First-principles data

KBO2 [R-3c] | HSE | calculated Eg (direct): 5.98 eV | calculated band-gap energy (incl. SOC): 5.98 eV
Li4HgSb2 [R-3m] | HSE | calculated Eg (direct): 1.56 eV | calculated band-gap energy (incl. SOC): 0.75 eV | calculated direct band gap with SOC: 1.38 eV
K3TeF7 [Cm] | r²SCAN | calculated Eg (direct): 4.97 eV | calculated band-gap energy (incl. SOC): 4.63 eV
Fe(NH3)2C2O4 [C2/c] | r2SCAN+U+rVV10 | calculated Eg (direct): 2.00 eV